crystal; symmetry; case; functional; remark; result; experiment
sodium lanthanum oxide; -; slab cut parallel to the (110) plane, t ≈ 8 Å, outermost La atoms replaced with Lu; HSE06@PBE; -; electron affinity 2.1 eV; -
rhombohedral Nb2CN(11-20) surface; No. 166; 9.4 Å thick; GGA-PBEsol; -; work function 3.8 eV; -
rhombohedral MoSnPtSe6; No. 146; 2D slab, 2L; HSEsol; doubtful: the cells may differ in a second way, such as a distortion that only some of them made, so their differences needn't come from the stated change; electron affinity 5.2 eV; -
α-cristobalite-like carbon dioxide(100) surface; -; 6.0 Å thick; DFT-LDA; -; electron affinity 3.9 eV; -
tetragonal Ru2LaSi2; No. 139; neutral silicon vacancy (V_Si), 25-atom cell, μi = μi(pure element); rev-vdW-DF2; doubtful: it includes the strain energy of another functional's geometry; formation energy 4.3 eV; -
rhombohedral Co3Fe3O8; No. 166; neutral cobalt vacancy (V_Co) (6-fold site), 28-atom cell, μi = μi(pure element); GGA-PBEsol; -; formation energy 1.0 eV; -
orthorhombic Ag3CuO2; No. 72; -; GGA-PBE; doubtful; density of states within about 0.4 eV of the Fermi level 0.226 states/eV per atom; -
C15 BiAu2; -; -; GGA-PBE; -; lattice constant a 8.082 Å; a = 7.96 Å (C15 (Cu2Mg type), diffraction)
orthorhombic Ti2N2ClBr; No. 25; -; PET-MAD-S 1.6+D3(BJ) (machine-learned potential); -; bulk modulus 46 GPa; -
trigonal Si3Ge2Sn; No. 156; -; GGA-PBEsol; -; calculated band gap 0.2 eV; -
monoclinic SnSSe; No. 8; 2D slab, layer count 1; PBEsol+D3(BJ); doubtful; ionization energy 6.1 eV; -
InGaAlAs3; P3m1; (11-20) surface, 4.1 Å film; HSE06@PBE; -; calculated band gap 2.3 eV; -
rhombohedral Sc4Y3N7; No. 160; strontium at the yttrium position (Sr_Y) (site 3 of 3), 1/9 substitution; r²SCAN+D3(BJ); -; substitution energy 4.0 eV; -
tetragonal Cd2TeSe; No. 115; -; DFT-LDA; -; "highest zone-centre vibration of the computed cell 181.4 cm⁻¹; energy of mixing from CdSe and CdTe in the F-43m structure 14.25 meV/atom"; -
monoclinic Sn2SiGe3N8; No. 6; -; GGA-PBEsol; -; volume 13 Å³/atom; -
rhombohedral AlGaN2(11-20) surface; No. 160; 4.7 Å thick; PBE0@PBE; -; calculated smallest direct gap 3.389 eV; -
monoclinic ZnBa2O3(001) surface; No. 15; 6.2 Å thick; revTPSS; -; electron affinity 1.6 eV; -
SiGe5N8; Pm; substitutional Ce impurity at the Ge site (site 5 of 5), substitution level 1/10; PBE0+D3(BJ); -; "calculated widest gap near the Fermi level 3.813 eV; calculated gap between filled and empty levels 3.813 eV"; -
trigonal MoSSe; No. 164; 2D slab, 3L; PBE+D3(BJ); doubtful; electron affinity 4.6 eV; -
rhombohedral GaInO3(0001) surface; No. 148; 18.8 Å thick; PW91; -; ionization energy 6.3 eV; -
cubic potassium tetrahydroborate(110) surface; No. 216; 7.1 Å thick; RPBE+D3; -; electron affinity 1.4 eV; -
GaAl4P5; Cm; neutral Al vacancy (site 3 of 4), 30-atom cell; GGA-PBE; doubtful: the moment doesn't fit the electron count, so bands are partly filled on this k-mesh; "net spin moment of the cell 0.750 μB; largest spin moment on one atom 0.231 μB"; -
monoclinic Al6AsPN4; No. 8; -; DFT-LDA; doubtful: it includes the strain energy of another functional's geometry; energy of mixing from Al3PN2 and Al3AsN2 in the Cmc21 structure 1.228 meV/atom; -
Eu2SeS; P4/mmm; -; GGA-PBE; doubtful: it includes the strain energy of another functional's geometry; energy of mixing from EuS and EuSe in the Fm-3m structure 16.15 meV/atom; -